Simulation summary

DFT-HSE06 gives alpha-PbO2-type SnO₂ an optical absorption threshold at 10 per micron of 4.946 eV, a 589 nm reflectivity of 10.39 %, an index of refraction n for 589 nm light of 1.951, an optical extinction coefficient at a wavelength of 589 nm of 0.000, an index of refraction n for 193 nm light of 2.169 and an optical extinction coefficient at a wavelength of 193 nm of 0.361. Experimentally, SnO2 (P42/mnm) has a refractive index of 1.997 (at 589 nm).

DFT-PBEsol predicts that NbNi [P4/mmm] has an average DOS within approximately ±0.4 eV of the Fermi level of 0.890 states/eV per atom.

PET-MAD-S 1.6 (machine-learned potential) gives Zr₂Si [P4/nmm] a G_VRH of 48.02 GPa, a Hill-averaged Young's modulus of 125.7 GPa, a stiffness matrix element C11 of 133.5 GPa, a stiffness matrix element C12 of 103.2 GPa, a stiffness matrix element C13 of 74.78 GPa and a stiffness matrix element C33 of 226.6 GPa.

DFT-PBEsol predicts that Y2SeSF2 [P2/m] (1 + 1 superlattice) has a conduction-band effective mass of 0.70 m₀.

DFT-HSE06 predicts that La₂VWN₄ [P4/mmm] (1/1 superlattice) has a volume of 13.8 Å3/atom.

DFT (LDA) predicts that RbCsKCu₃P₂ [R3m] (1/1 superlattice) (remark: doubtful: it includes the strain energy of another functional's geometry) has a formation enthalpy of -0.26 eV per atom.

rev-vdW-DF2 gives ZrHfSi2 [Pmn21] (remark: doubtful: it includes the strain energy of another functional's geometry) a formation enthalpy of -0.88 eV per atom.

DFT-PBEsol gives MgFePt2 [Pmmm] a volume of 14.4 Å3/atom.

MGGAC predicts that NbNi₃ [P6₃/mmc] has an average DOS within approximately ±0.4 eV of the Fermi level of 0.573 states/eV per atom.

DFT-PBEsol gives CoPt₂NiAl₄ [Pmmm] a lattice parameter along the a axis of 2.951 angstrom, a b-axis length of 5.841 angstrom, a lattice parameter c of 6.004 angstrom, a density ρ of 9.878 g/cm^3, a mean nearest-neighbour (NN) spacing of 2.528 angstrom and a mean Pt–neighbor distance (14 nearest neighbors) of 2.771 angstrom.

rigid-ion Morse (force field) predicts that B1 ZnO has a longitudinal acoustic velocity (polycrystalline average) of 6.784 km/s, a v_t (polycrystal) of 3.912 km/s and a θ_D^el of 620.4 K. In the lab, ZnO (P63mc) shows a transverse speed of sound of 2.73 km/s (303 K) and a Debye temperature of 419 K (298 K, from elastic constants, sound velocities). In the lab, ZnO (zincite, P63mc) shows a longitudinal speed of sound of 6.4 km/s.

MACE-MPA-0 (machine-learned potential) predicts that La₂FeIrPd₂Sb₄ [P2₁/m] (2/2 superlattice) has a bulk modulus of 98 GPa.